When atomic O on the Si-terminated tetragonal WSi2(112) surface (1.2 oxygen atoms per square nanometre, energetically most favourable site) is calculated with rev-vdW-DF2, the maximum host-atom displacement Δr_max is 0.37 Å and the host-lattice strain energy is 0.33 eV.

We ran HSE06 on r2SCAN geometries on a Ga atom (bonded to 4 O and 1 H; to 4 O without the defect; 1.68 Å from the defect) at interstitial H (charge -1; as H on metal; nearest metals Zn at 1.6 Å, Ga at 1.7 Å, Zn at 3.0 Å, Zn at 3.2 Å and Ga at 3.3 Å) in amorphous InGaZnO4 (remark: such values missed their lab check; a learned potential made the glass; usually not the lowest form at this charge) and found that its ⁷¹Ga quadrupole coupling C_Q (eQV_zz/h) is 14.8 MHz.

We ran harmonic transition-state theory on RPBE//rev-vdW-DF2 on the reaction H2* + Cl* → HCl* + H* on Al-terminated Al3Ta(110) and found that its 200 °C forward rate constant per site at unit coverages, log10(k/s⁻¹) is -4.6, its 300 °C forward rate constant per site at unit coverages, log10(k/s⁻¹) is -2.0, its 400 °C forward rate constant per site at unit coverages, log10(k/s⁻¹) is -0.2 and its common logarithm of the rate constant of the back reaction in s⁻¹ per site, at 300 °C and unit coverages is 12.1.

When the protolytic elimination of CH4 from SiH(CH3)3 + CH3OH to form SiH(CH3)2(OCH3) in the gas phase is calculated with r2SCAN-D4//ωB97X-D3(BJ) (remark: the same calculation in ωB97M-V missed its lab check on activation energies), the Δ‡H at 298 K (singlet PES, referenced to separated reactants) is 159.6 kJ mol⁻¹.

We ran ωB97M-V//ωB97X-D3(BJ) on gaseous PBr (name: phosphorus monobromide) and found that its ΔE_relax (cation, neutral geometry → cation geometry) is -0.16 eV and its anion relaxation energy (E_relaxed − E_neutral geometry) is -0.14 eV.

We ran B3LYP-D4/C-PCM on the Ge-H cleavage reaction between the OH⁻ anion and SiGe in aqueous media (cluster model: Ge(GeH3)2(SiH3)-H) (1 M etchant, +3 explicit H2O, direct reaction, no adduct formed) (remark: this method missed its lab check; ωB97M-V's barriers for Ge and SiGe are far above those from measured etch rates) and found that its free-energy increase ΔG at 25 °C between the two states identified by ωB97M-V as setting the barrier is 126.3 kJ mol⁻¹.

When interstitial C in monoclinic HfO2 (P21/c) (charge -1, spin 1/2, about C1 symmetry, nucleus: O with 4 Hf at 2.15 to 2.27 Å, 2.68 Å from the atom with the most spin) is calculated with hybrid DFT (HSE06) (remark: this charge is never the stable one), the ¹⁷O A_iso is -27.3 MHz, the ¹⁷O anisotropic hfi parameter (A∥ − a)/2 is -6.88 MHz, the ¹⁷O quadrupole coupling constant is 0.85 MHz, the asymmetry parameter of the electric-field-gradient (EFG) tensor is 0.85, the Voronoi spin population of the atom is 0.049 electrons and the l = 0 projected spin population in the atom's PAW sphere is 0.003 electrons.

We ran r2SCAN with HSE06 band edges on Al on Pb's site in PbZrO3 (Pbam) (on the 4h site with 8 O neighbours at a mean 2.73 Å, in the growth that favours it most, with chemical potentials relative to the elements of -4.53 eV for Al and 0 eV for Pb) (remark: not checked against measurements) and found that its ΔEf(q = +1) with the Fermi energy at the VBM is 0.05 eV, its ΔEf(q = -1) with the Fermi energy at the VBM is 7.69 eV and its ΔHf (EF = E_VBM + Eg/2) is 1.97 eV.

When a Ga atom (bonded to 4 O; 3.19 Å from the defect) at interstitial H (charge -1; as H on metal; nearest metals In at 1.9 Å, Zn at 2.0 Å, In at 2.0 Å, Ga at 3.2 Å and In at 3.5 Å) in amorphous oxide with a metal composition of In:Ga:Zn = 4:1:1 is calculated with HSE06 on r2SCAN geometries (remark: such values missed their lab check; a learned potential made the glass; usually not the lowest form at this charge), the ⁷¹Ga quadrupole coupling C_Q (eQV_zz/h) is 20.3 MHz.

We ran r2SCAN-D4//ωB97X-D3(BJ) on gaseous SnHBr (name: bromohydridotin) (remark: not checked against measurements) and found that its vertical IE is 8.94 eV, its AIE is 8.80 eV, its vertical electron affinity (VEA) is 1.43 eV, its AEA is 1.59 eV and its negative-ion vertical detachment energy is 1.65 eV.

When tungsten on the indium site in bixbyite In2O3 (In site with C2 symmetry, charge state +3, free-carrier scattering neglected, defect concentration 1 × 10²⁰ cm⁻³) is calculated with PBEsol (partly with r2SCAN force constants) + T-matrix and Boltzmann transport (remark: the same calculation in r2SCAN missed its lab check on dopants that give free carriers; the defect's scattering is probably a little low), the phonon thermal conductivity at 300 K with mean free paths limited to 20 nm by boundary scattering is 3.00 W/m·K, the phonon thermal conductivity at 300 K with mean free paths limited to 100 nm by boundary scattering is 4.72 W/m·K and the phonon thermal conductivity at 300 K with mean free paths limited to 1000 nm by boundary scattering is 7.86 W/m·K.

When the reaction AlH2(Cp)* → AlH2* + (Cp)* on Al/Sc-terminated Al3Sc(111) is calculated with harmonic transition-state theory on r2SCAN+rVV10//rev-vdW-DF2 (remark: the same calculation in rev-vdW-DF2 missed its lab check on barriers), the log10 kf(200 °C) in s⁻¹ is 10.8, the log10 kf(300 °C) in s⁻¹ is 11.1, the log10 kf(400 °C) in s⁻¹ is 11.4, the common logarithm of the rate constant of the back reaction in s⁻¹ per site, at 300 °C and unit coverages is 3.2 and the log10 of the reactive sticking coefficient at 300 °C is 0.0.

When solid MoF6 (molecular crystal, space group Pnma, 4 formula units per primitive cell) is calculated with rev-vdW-DF2 (remark: this method missed its lab check on differences between like compounds; the volume may be wrong, to judge by measurements; this functional's sublimation energies depend on the pseudopotentials), the sublimation energy excluding zero-point and thermal contributions is 36.8 kJ mol⁻¹, the solid-to-gas enthalpy change at 298 K is 31.8 kJ mol⁻¹, the cohesive energy of the crystal relative to unrelaxed molecules is 36.9 kJ mol⁻¹ and the ΔE_intra (crystal conformation → relaxed gas-phase conformation) is 0.0 kJ mol⁻¹.

We ran r2SCAN+rVV10 on Ce-substituted Pca2₁ ZrO2, 25% of cation sites (no applied stress, random alloy modelled by one Zr24Ce8O64 SQS, single-domain, axis convention: 1 the longest axis, 3 parallel to P on the fluorite-referenced branch) (remark: not checked against measurements; the polar phase is strongly distorted) and found that its 31 component of the piezoelectric stress tensor e is 0.32 C/m², its 32 component of the piezoelectric stress tensor e is -0.92 C/m², its 15 component of the piezoelectric stress tensor e is 0.04 C/m² and its 24 component of the piezoelectric stress tensor e is 0.86 C/m².

We ran r2SCAN+rVV10 on a Cl atom (in Cl3Hf; bonded to Hf, and to Mo of the surface) of the adsorbed product of the step HfCl4 → HfCl3* + Cl* on (110) surface of molybdenum with a 2×1 superstructure of oxygen in threefold hollows at half-monolayer coverage (0.89 nm⁻² coverage) (remark: the product may have lower forms) and found that its bond distance R(Cl–Hf) is 2.45 Å, its length of the Cl-Mo bond to the substrate is 2.59 Å and its vertical distance above the highest heavy atom of the adsorbate-free surface is 1.4 Å.

We ran r2SCAN on r2SCAN+rVV10 geometries on the reaction Nb-O + H2O → Nb-OH + H-O of one molecule with one Nb-O bond in Nb2O5 in non-crystalline form (attack at the Nb of one NbO6 unit, 2 Å bond taken as typical, leaving O shared by 2 Nb with a bridging angle of 163°) (remark: barely checked against measurements; a learned potential made the glass; other bonds change too; probably about 0.2 eV too low, to judge by coupled cluster on molecules; the search is unsure in glasses with a metal; includes the molecule's move from another atom, where it may react more easily; the attacked bond doesn't fully break) and found that its ΔE‡ relative to the molecule's lowest minimum beside the bond is 1.34 eV.

We ran HSE06 on r2SCAN geometries on a Ga atom (neighbours O at 1.82, 1.83, 1.88 and 1.88 Å; nearest metal Ga at 3.01 Å; 4.22 Å from the defect) at an O vacancy (charge +1; the missing O was bonded to 2 Ga and 2 Zn; nearest metals Ga at 1.9 Å, Zn at 1.9 Å, Zn at 2.5 Å, Zn at 3.0 Å and Ga at 3.1 Å) in non-crystalline Ga-Zn oxide of metal composition Ga:Zn = 1:1 (remark: a learned potential made the glass; this form is never the stable one in HSE06) and found that its site-projected s spin magnetisation (PAW sphere) is 0.005 electrons, its p-orbital spin population in the atom's PAW sphere is 0.005 electrons and its l = 2 spin population in the atom's PAW augmentation sphere is 0.002 electrons.

When the mean line of the regular N atoms inside the amorphous Si2N2O in a stack of Si(001)–Si2N2O interface is calculated with r2SCAN ΔSCF on HSE06 geometries (remark: one small model of the interface), the binding energy of the nitrogen 1s core level with respect to the top of the silicon valence band, calibrated on one measured line is 397.48 eV.

When SnO2 (P42/mnm) with Ti on 6.25% of the Sn sites (1.7×10²¹ cm⁻³) (periodic array of neutral dopants, at the undoped r2SCAN lattice, no spin-orbit coupling) is calculated with DFT (r2SCAN) (remark: not checked against measurements), the mean energy of the second-lowest Ti d level in the conduction band (above the valence band edge) is 3.43 eV, the bottom of the second-lowest Ti d level in the conduction band (above the valence band edge) is 3.32 eV, the top of the second-lowest Ti d level in the conduction band (above the valence band edge) is 3.51 eV, the filling of the second-lowest Ti d level in the conduction band is 0.0 % and the share on Ti of the second-lowest Ti d level in the conduction band is 83 %.

When gaseous CH3CH2CH2CH2CH2CH2CH2CH2 is calculated with ωB97M-V//ωB97X-D3(BJ) (remark: not checked against measurements), the AEA is 0.02 eV.

We ran ωB97X-D3(BJ) on the transition state of the gas-phase ligand exchange Ni(CH2CHCH2)Cp + AlH(CH3)2 → NiHCp + Al(CH2CHCH2)(CH3)2 (step 1 of the 2-step path with 2S+1 = 1) (remark: spin-contaminated) and found that its d(Al–C) for the bond formed by the reaction is 2.43 Å and its Mayer bond order (MBO) of the Al–C bond created during the reaction is 0.31.

When an In atom (bonded to 6 O; 2.61 Å from the defect) at interstitial H (charge -1; as a hydroxyl; nearest metals In at 2.5 Å, In at 2.6 Å, In at 2.7 Å, Zn at 2.8 Å and In at 2.8 Å) in amorphous oxide with a metal composition of In:Ga:Zn = 3:1:1 is calculated with DFT (r2SCAN) (remark: such values missed their lab check, which had only other elements; a learned potential made the glass; metals trap two of the electrons, and in HSE06 such forms are almost never as stable as charge +1; includes a lasting rearrangement of the glass), the ¹¹⁵In quadrupole coupling C_Q (eQV_zz/h) is 214 MHz and the EFG tensor asymmetry is 0.34.

We ran harmonic transition-state theory on optB88-vdW//rev-vdW-DF2 on the reaction SiI2OC(CH3)(CHC(CH3)(O))* → acac* + SiI2* on Si-terminated IrSi(011) (axes b < a < c) (acac: acetylacetonate) (remark: the same calculation in rev-vdW-DF2 missed its lab check on barriers) and found that its log10 kf(200 °C) in s⁻¹ is 2.4, its log10 kf(300 °C) in s⁻¹ is 4.6, its log10 kf(400 °C) in s⁻¹ is 6.1 and its common logarithm of the rate constant of the back reaction in s⁻¹ per site, at 300 °C and unit coverages is 7.3.

When one Mg-for-Si substitution 2.5 Å deep in tetragonal MoSi2(112) with Si termination is calculated with r2SCAN+rVV10 on rescaled rev-vdW-DF2 geometries (remark: the same calculation in rev-vdW-DF2 missed its lab check on pure metals), the substitutional energy of Mg at the Si site (μ_Mg and μ_Si from the pure solids) is 1.40 eV and the E_segr from a like site at 4.4 Å depth to this site (negative if exothermic) is -0.04 eV.

We ran r2SCAN+rVV10 on the band of the bend of OH bonded to Zr (3 modes per cell) on hydroxylated m-ZrO2(-111) surface (coverages in nm⁻²: terminal OH 2.3, bridging OH 2.3, H2O 2.3) (in-plane cell area of 1.3 nm²) and found that its portion of the band attributable to the stated motion is 72 %.

We ran HSE06//r2SCAN+rVV10 on silicon (111) surface, initially bare with a (2×2) adatom and rest-atom structure, with 7.8 × 10¹⁴ H atoms/cm² adsorbed (surface area of 1.53 nm² per cell) (remark: a rebuilt layer, which a real surface needn't reach; r2SCAN+rVV10 missed its lab check on level shifts) and found that its valence band edge of the slab, referenced to the vacuum level is -5.12 eV and its conduction band edge position of the slab vs. vacuum is -3.41 eV.

We ran PBEsol + Kubo-Greenwood on randomly distributed substitutional Co on Al sites in CoAl (No. 221) (defect site fraction 6.1/100 overall, 12% on Al sites, FM initial guess, static ions, mean over x, y and z) (remark: not checked against measurements) and found that its ρ0↑ (↑ = spin parallel to the starting moments) is 110 uOhm cm and its residual resistivity ρ_↓ of the spin channel antiparallel to the initial magnetic moments is 480 uOhm cm.

We ran DFT (r2SCAN) on an O atom (bonded to 3 In; 2.32 Å from the defect) at interstitial H (charge -1; as a hydroxyl; nearest metals In at 2.6 Å, Ga at 2.6 Å, Ga at 2.8 Å, In at 2.8 Å and In at 3.1 Å) in amorphous In-Ga-Zn oxide (In:Ga:Zn = 10:1:1) (remark: such values missed their lab check; a learned potential made the glass; it may ionize in a larger cell; metals trap two of the electrons, and in HSE06 such forms are almost never as stable as charge +1; includes a lasting rearrangement of the glass; the sign means little, as η is near 1) and found that its ¹⁷O quadrupolar coupling constant C_Q is -3.94 MHz and its EFG tensor asymmetry is 0.97.

When an unsupported 0.75-nm-thick nanosheet with (110) faces, made of CoSi2 (No. 225) (4 atomic planes, ordered array of 5 F adatoms per nm² on the upper surface, at 300 K, current flow in the [1-10] direction, resolved by projecting onto atom-centered spheres) is calculated with DFT (r2SCAN), the fraction of the ballistic conductance carried by the adsorbed F atoms is 1.0 %, the relative contribution of atomic layer 1 from the top (cobalt and silicon) to the ballistic conductance is 27.1 %, the relative contribution of atomic layer 2 from the top (cobalt and silicon) to the ballistic conductance is 19.5 %, the relative contribution of atomic layer 3 from the top (cobalt and silicon) to the ballistic conductance is 19.6 % and the relative contribution of atomic layer 4 from the top (cobalt and silicon) to the ballistic conductance is 32.8 %.

We ran HSE06 (relaxed in HSE06) on an O vacancy in amorphous In-Ga-Zn oxide (In:Ga:Zn = 2:1:3) (162-atom sample no. 3, Fermi level at the conduction band minimum, against ½O2) (remark: a learned potential made the glass; not checked against measurements; a lower path may be missing) and found that its E_f + Em (lowest formation energy, long-range migration barrier), q = +2 is 2.90 eV.

When a neutral Sc atom interacting with a neutral Kr atom in vacuum (lowest-energy spin-unrestricted solution found) is calculated with scalar-relativistic ωB97M-V (remark: unlike r2SCAN's), the number of excess majority-spin electrons at a distance of 1.1 Å is 3 and the number of excess majority-spin electrons at a distance of 1.2 Å is 1.

We ran RPBE + dilute-defect thermodynamics on PdSi (No. 62) (0.2 at% Pd above stoichiometry) (remark: the same calculation in r2SCAN missed its lab check on diffusion in compounds; a lower path may exist) and found that its Q_eff ∥ b (300 °C, Si antisite-vacancy pair, formation + migration) is 5.23 eV and its Q_eff for b-axis diffusion via divacancies at 300 °C, E_f + Em is 2.11 eV.